{"formula": "clean, dimerized Si0.5Ge0.5(100) with p(2x2) dimer buckling", "case": "surface Si atom (bonded to Si and Ge, and to O of the adsorbate; 0.7 Å below the adsorbate-free surface's top heavy atom) beside reacted N2O (split into N2 (with no bond to the surface) and O (on Si)), adsorbed at a surface density of 0.82 × 10¹⁴ per cm²", "xc": "r²SCAN+rVV10", "remark": "one random arrangement of the alloy; other products may be lower", "interatomic distance between bonded Si atoms [Å]": 2.31, "silicon–germanium bond length [Å]": 2.40, "surface–adsorbate Si–O bond length [Å]": 1.62}